Computed values

When Ba2Zn3 (space group Cmce) is calculated with DFT (r2SCAN), the volume-normalised absorption cross-section of a small spherical particle in water over 400–700 nm is 20 μm²/μm³ and the volume-normalised absorption cross-section of a small spherical particle in water over 700–1350 nm is 5.8 μm²/μm³.

We ran DFT (r2SCAN) on BaPtZn (space group Pnma) and found that its volume-normalised absorption cross-section of a small spherical particle in water over 400–700 nm is 21 μm²/μm³ and its volume-normalised absorption cross-section of a small spherical particle in water over 700–1350 nm is 5.5 μm²/μm³.

When Hf2NiRhCu2Al2 (space group P-4m2) is calculated with DFT (r2SCAN), the volume-normalised absorption cross-section of a small spherical particle in water over 400–700 nm is 15 μm²/μm³ and the volume-normalised absorption cross-section of a small spherical particle in water over 700–1350 nm is 6.0 μm²/μm³.

When Zr3Ir2PdIn2Al (space group Amm2) is calculated with DFT (r2SCAN), the volume-normalised absorption cross-section of a small spherical particle in water over 400–700 nm is 12 μm²/μm³ and the volume-normalised absorption cross-section of a small spherical particle in water over 700–1350 nm is 4.1 μm²/μm³.